Within r²SCAN (VASP, relaxed), substitutional As on Si site 4 (1 Ti and 4 Si neighbors) in layer 2 of the a-Ti0.62Si0.38/Si interface (sample 2) is found to have a segregation energy ΔE_seg vs. bulk of -0.453 eV, an electron Schottky barrier shift ΔφBn of -0.0435 eV and a ΔV (doped − undoped) of 7.68 Å³. Within r²SCAN (VASP, relaxed, spin orbit: False), In_Si at the a-Ti0.50Si0.50/Si contact (plane 3, site 2, 4 Si neighbours, sample 10) is found to have a segregation energy ΔE_seg vs. bulk of -1.09 eV, an electron Schottky barrier shift ΔφBn of 0.351 eV and a ΔV (doped − undoped) of 3.12 Å³. Within r²SCAN (VASP, relaxed), the S-for-Ge substitution at plane 3, site 6 (1 Ge + 3 Si coordination) in wide sample 7 of the a-Ti0.50(Si,Ge)0.50-on-Si0.5Ge0.5 contact is found to have a segregation energy ΔE_seg vs. bulk of -1.17 eV, an electron Schottky barrier shift ΔφBn of -0.201 eV and a ΔV (doped − undoped) of -0.414 Å³. Within HSE06 (VASP, unrelaxed), the P-doped a-Ti0.33(Si,Ge)0.67/Si0.5Ge0.5 contact (sample 2, dopant on Ge site 4 in plane 4, with 1 Ge and 3 Si neighbors) is found to have a segregation energy ΔE_seg vs. bulk of -0.538 eV and an electron Schottky barrier shift ΔφBn of -1.06 eV. wide sample 8 of the contact of amorphous Ti0.50Si0.50 on silicon with Si replaced by S at plane 4, site 6 (4 Si neighbours) was studied in r²SCAN (VASP, relaxed), where its segregation energy ΔE_seg vs. bulk equals -1.38 eV, its electron Schottky barrier shift ΔφBn equals -0.430 eV and its ΔV (doped − undoped) equals 3.77 Å³. Within HSE06+SOC, B for Ge in the film (site 5, with 2 Ti, 2 Ge and 2 Si as neighbours) at a contact of amorphous Ti0.50(Si,Ge)0.50 on Si0.5Ge0.5, wide sample 9 is found to have a segregation energy ΔE_seg vs. bulk of -0.154 eV and an electron Schottky barrier shift ΔφBn of -0.0144 eV. Within HSE06+SOC, the P-for-Si substitution in layer 1 of wide a-Ti0.50Si0.50/Si interface sample 4 (site 6, NN: 4 Ti + 3 Si) is found to have a segregation energy ΔE_seg vs. bulk of -0.951 eV and an electron Schottky barrier shift ΔφBn of 0.00574 eV. Within PET-MAD (a learned potential, unrelaxed), B_Si at the a-Ti0.50Si0.50/Si contact (plane 5, site 2, 4 Si neighbours, sample 5) is found to have a segregation energy ΔE_seg vs. bulk of -0.0628 eV. Ga_Si at the a-Ti0.50(Si,Ge)0.50/Si0.5Ge0.5 contact (sample 17, plane 4, site 1, neighbours: 2 Ge, 2 Si) was studied in r²SCAN (VASP, relaxed, k points: 4), where its segregation energy ΔE_seg vs. bulk equals -0.29 eV, its electron Schottky barrier shift ΔφBn equals 0.748 eV and its ΔV (doped − undoped) equals -0.166 Å³. Se for Si in plane 2 (site 2, with 4 Si as neighbours) at a contact of amorphous Ni0.50Si0.50 on Si, sample 4 was studied in HSE06+SOC, where its segregation energy ΔE_seg vs. bulk equals -1.65 eV and its electron Schottky barrier shift ΔφBn equals -0.651 eV. Sb-doped a-Ti0.50(Si,Ge)0.50/Si0.5Ge0.5 contact sample 3 (dopant on Si site 1, layer 2, neighbors: 4 Si) was studied in r²SCAN (VASP, relaxed), where its segregation energy ΔE_seg vs. bulk equals -1.01 eV, its electron Schottky barrier shift ΔφBn equals -0.194 eV and its ΔV (doped − undoped) equals 11.6 Å³. substitutional Ga on Si site 2 (1 Ti and 4 Si neighbors) in layer 2 of the a-Ti0.50Si0.50/Si interface (sample 7) was studied in r²SCAN (VASP, unrelaxed), where its segregation energy ΔE_seg vs. bulk equals -0.75 eV and its electron Schottky barrier shift ΔφBn equals 0.207 eV. Within HSE06 (VASP, unrelaxed), Sn for Si in plane 4 (site 3, with 4 Si as neighbours) at a contact of amorphous Ni0.50Si0.50 on Si, sample 4 is found to have a segregation energy ΔE_seg vs. bulk of -0.0851 eV and an electron Schottky barrier shift ΔφBn of -0.0184 eV. Within r²SCAN (VASP, relaxed), Si-site selenium within amorphous Ti0.50(Si,Ge)0.50 contacting Si0.5Ge0.5 (site 37 of wide sample 9, neighbouring atoms: 6 Ti, 1 Si) is found to have a segregation energy ΔE_seg vs. bulk of -2.78 eV, an electron Schottky barrier shift ΔφBn of -0.000283 eV and a ΔV (doped − undoped) of 4.99 Å³. Se for Si in the film (site 4, with 7 Ti and 1 Si as neighbours) at a contact of amorphous Ti0.50Si0.50 on Si, wide sample 4 was studied in PET-MAD (a learned potential, unrelaxed), where its segregation energy ΔE_seg vs. bulk equals -1.74 eV. Within HSE06+SOC, As in a void on the film side of the a-Ti0.50(Si,Ge)0.50/Si0.5Ge0.5 interface (sample 5, site 2, coordinated by 2 Ti, 2 Ge and 3 Si) is found to have a segregation energy ΔE_seg vs. bulk of -1.43 eV and an electron Schottky barrier shift ΔφBn of 0.0674 eV. Within PET-MAD (a learned potential, unrelaxed), sample 20 of the Si/amorphous Ti0.50Si0.50 junction with Si replaced by Sb at site 1 of the film (neighbour shell of 2 Ti and 4 Si) is found to have a segregation energy ΔE_seg vs. bulk of -0.108 eV. Sn for Ge in the film (site 5, with 3 Ti and 2 Si as neighbours) at a contact of amorphous Ti0.33(Si,Ge)0.67 on Si0.5Ge0.5, sample 3 was studied in r²SCAN (VASP, relaxed), where its segregation energy ΔE_seg vs. bulk equals -0.319 eV, its electron Schottky barrier shift ΔφBn equals -0.0739 eV and its ΔV (doped − undoped) equals 2.86 Å³. Ga in a void on the film side of the a-Ti0.50Ge0.50/Ge interface (sample 4, site 1, neighbors: 4 Ge) was studied in r²SCAN (VASP, relaxed), where its segregation energy ΔE_seg vs. bulk equals 0.53 eV, its electron Schottky barrier shift ΔφBn equals -0.142 eV and its ΔV (doped − undoped) equals 3.17 Å³. substitutional In on Si site 4 (1 Mo and 3 Si neighbors) in layer 1 of the a-Mo0.33Si0.67/Si interface (sample 3) was studied in PET-MAD (a learned potential, unrelaxed), where its segregation energy ΔE_seg vs. bulk equals -0.63 eV. sample 2 of the Ge/amorphous Ti0.50Ge0.50 junction with Ge replaced by S at site 9 of the film (neighbour shell of 6 Ti and 2 Ge) was studied in PET-MAD (a learned potential, unrelaxed), where its segregation energy ΔE_seg vs. bulk equals -1.95 eV. Al for Si in plane 5 (site 3, with 4 Si as neighbours) at a contact of amorphous Ti0.50Si0.50 on Si, wide sample 3 was studied in HSE06+SOC, where its segregation energy ΔE_seg vs. bulk equals -0.931 eV and its electron Schottky barrier shift ΔφBn equals 0.440 eV. the C-for-Ge substitution at plane 2, site 5 (3 Ge + 1 Si coordination) in wide sample 9 of the a-Ti0.50(Si,Ge)0.50-on-Si0.5Ge0.5 contact was studied in HSE06 (our DFT code, unrelaxed), where its segregation energy ΔE_seg vs. bulk equals 0.29 eV and its electron Schottky barrier shift ΔφBn equals 0.0153 eV. substitutional As on Si site 1 (2 Pt and 2 Si neighbors) in layer 1 of the a-Pt0.50Si0.50/Si interface (sample 2) was studied in r²SCAN (VASP, relaxed), where its segregation energy ΔE_seg vs. bulk equals -0.743 eV, its electron Schottky barrier shift ΔφBn equals -0.144 eV and its ΔV (doped − undoped) equals 5.24 Å³.